First-principles data

Calculations on the (001) surface of Ti3V2N4 (C2/m) (6.2 Å film) with BEEF-vdW yield a calculated band-gap energy of 0.0 eV. With r²SCAN, we obtain for La replacing Ba in BaCa$_2$Mg (C2/m, no. 12) (site fraction 1/8) a substitution energy of -0.1 eV. With r2SCAN+SOC, we obtain for a LaRu$_2$SiAs(100) slab (I4mm, no. 107) (thickness t = 8.4 Å) a work function of 4.0 eV. With r2SCAN+SOC, we obtain for SrLaY$_2$Co (P2/m, no. 10) an electronic DOS in a window of about ±0.4 eV centered on the Fermi energy of 1.083 states/eV per atom. With vdW-DF2, we obtain for a Mn$_2$Co$_2$SiGe(11$\bar{2}$0) slab (P$\bar{6}$m2, no. 187) (thickness t = 7.9 Å) a work function of 5.0 eV. With r²SCAN, we obtain for a neutral Ir monovacancy in IrPt$_3$ (Pm$\bar{3}$m, no. 221) (32 atoms per supercell) an average outward displacement of the defect's nearest neighbors of -0.025 Å and a largest host-atom relaxation distance of 0.025 Å. Calculations on Y$_8$As$_4$P$_3$S (R$\bar{3}$m, no. 166) with mBEEF yield an electronic DOS in a window of about ±0.4 eV centered on the Fermi energy of 0.162 states/eV per atom. With HSE06, we obtain for a Ge$_5$S$_2$SeTe$_2$(010) slab (Cm, no. 8) (thickness t = 7.9 Å) a calculated direct gap E$_g$,dir of 0.977 eV. Calculations on Cl replacing F in Rb$_2$ScAgF$_6$ (I4/mmm, no. 139) (site fraction 1/18) with HSE06 yield a calculated widest band gap in the vicinity of the Fermi level of 4.673 eV and a calculated HOMO-LUMO gap of 4.673 eV. With r²SCAN, we obtain for a neutral Pt-on-Pd antisite in PtPdF5 (C2/c) (28-atom cell) an electronic DOS in a window of about ±0.4 eV centered on the Fermi energy of 0.325 states/eV per atom. Calculations on a neutral Ba interstitial in NaBa$_2$Ta$_3$O$_9$ (P$\bar{3}$m1, no. 164) (30 atoms per supercell) with r²SCAN yield an electronic DOS in a window of about ±0.4 eV centered on the Fermi energy of 0.213 states/eV per atom. Calculations on the (11-20) surface of Rb2HfF6 (P-3m1) (6.1 Å film) with N12-SX yield an EA of 1.6 eV. With HSE06, we obtain for As replacing Ti in C15 TiCo$_2$ (site fraction 1/8) a substitution energy of -11.6 eV. Calculations on Sc$_4$Rh$_2$AuCu (R$\bar{3}$m, no. 166) with PET-MAD-S 1.6 (machine-learned potential) yield a formation energy of -0.8 eV/atom. Calculations on a NbIr(101) slab (P4/mmm, no. 123) (thickness t = 9.1 Å) with rVV10 (remark: doubtful: the cells may differ in a second way, such as a distortion that only some of them made, so their differences needn't come from the stated change) yield an electronic DOS in a window of about ±0.2 eV centered on the Fermi energy of 0.892 states/eV per atom. With r²SCAN, we obtain for Nb$_3$VO$_{10}$ (P1, no. 1) an average nearest-neighbor distance around V (CN = 6) of 1.922 Å. Calculations on Bi substituting for Te (site 2 of 4) in AsTe2 (P21) (1 in 24) with rVV10 yield an electronic DOS in a window of about ±0.4 eV centered on the Fermi energy of 0.353 states/eV per atom. Calculations on a neutral He interstitial in Ru5Rh7 (P2/m) (24-atom cell) with r²SCAN yield a largest host-atom relaxation distance of 0.183 Å. Calculations on Ti replacing Zr (site 1 of 2) in Zr$_3$N$_2$ (C2/m, no. 12) (site fraction 1/21) with r²SCAN yield an electronic DOS in a window of about ±0.4 eV centered on the Fermi energy of 0.448 states/eV per atom. With HSEsol+SOC, we obtain for VMo$_4$ (C2/m, no. 12) a calculated band-gap energy of 0.0 eV. With HSE06, we obtain for the (10-10) surface of RuZn2Si (P63/mmc) (3.4 Å film) a calculated band-gap energy of 0.0 eV. With HSE06+D3(BJ), we obtain for a neutral F interstitial defect in Mg$_2$VI$_6$ (P$\bar{3}$1m, no. 162) (27 atoms per supercell) a calculated HOMO-LUMO gap of 0.923 eV, a net magnetic moment of the simulation cell (spin only) of 8 Bohr magnetons and a maximum spin magnetic moment on a single atom of 2.449 Bohr magnetons. Calculations on LaIrCu (C2/m, no. 12) with HSE06 yield an electronic DOS in a window of about ±0.4 eV centered on the Fermi energy of 0.385 states/eV per atom. With PBEsol, we obtain for S replacing Br (site 1 of 2) in CsYIn$_2$Br$_6$ (R3, no. 146) (site fraction 1/18) a substitution energy of 1.5 eV. Calculations on the (100) surface of HfTi3P2 (I4mm) (3.6 Å film) with SCAN+rVV10 yield a work function of 3.7 eV. With EAM (force field), we obtain for Pt3Ag2 (R-3m) a cell volume per atom of 15 Å3/atom. With MS0, we obtain for Ge replacing N (site 3 of 4) in In$_3$N$_2$P (P1, no. 1) (site fraction 1/8) (remark: doubtful) a net magnetic moment of the simulation cell (spin only) of 0.220 Bohr magnetons and a maximum spin magnetic moment on a single atom of 0.063 Bohr magnetons. With AM05, we obtain for VMoSiGe3 (Cm) an electronic DOS in a window of about ±0.4 eV centered on the Fermi energy of 0.355 states/eV per atom. With GAM, we obtain for a Fe$_3$Co$_2$Ni$_3$(110) slab (P4mm, no. 99) (thickness t = 8.6 Å) (remark: doubtful: it includes the strain energy of another functional's geometry) an E$_{surf}$ of 2.3 J/m^2. Calculations on MnFe$_2$F$_8$ (I$\bar{4}$2m, no. 121) with HSE06 (remark: not the ground state) yield a calculated band-gap energy of 3.1 eV. Calculations on a zinc-blende BeO(110) slab (thickness t = 13.4 Å) with HISS yield an E$_{vac}$ − E$_{VBM}$ of 9.1 eV. With r²SCAN, we obtain for a neutral Pd-on-Pt antisite (site 3 of 4) in Ti$_2$PtPdGe$_2$ (Pm, no. 6) (48 atoms per supercell) an average outward displacement of the defect's nearest neighbors of -0.009 Å and a largest host-atom relaxation distance of 0.013 Å.